Computed values

| Compound | Case | Functional | Remark | Morse-estimated fundamental ν_01 [cm⁻¹] |
|---|---|---|---|---|
| β-Si3N4(0001) functionalized with NH2 at 6.0/nm² and NH at 6.0/nm² | band of the antisymmetric N-H stretch of weakly hydrogen-bonded NH2 bonded to Si (9 modes per cell), computational cell 1.5 nm² in area | r2SCAN+rVV10 | such values missed their lab check in r2SCAN+rVV10; rough for a hydrogen-bonded group | 3441 |
| α-cristobalite SiO2(101) with 4.9 single silanols per nm² | band of the O-H stretch of hydrogen-bonded OH bonded to Si (one mode per cell) at the reacting site after the step Hf-O-H* + ZrCl4 → Hf-O-ZrCl3* + HCl (earlier: HfCl4 binds at O-H and loses Cl as HCl, then H2O replaces the grafted group's Cl with OH, releasing HCl (three times)), 1.6 nm² cell | r2SCAN+rVV10 | such values missed their lab check in r2SCAN+rVV10; the product may have lower forms; rough for a hydrogen-bonded group | 3307 |